DFT results

When (CH3)2NNH2 on Cp-precovered Ir(111) (1.9 Cp/nm²) (surface cell area 1.61 nm²) is calculated with rev-vdW-DF2 (remark: this method missed its lab check on clean surfaces; the layer has a lower arrangement that the search missed), the adsorption energy (negative if bound) is -1.34 eV.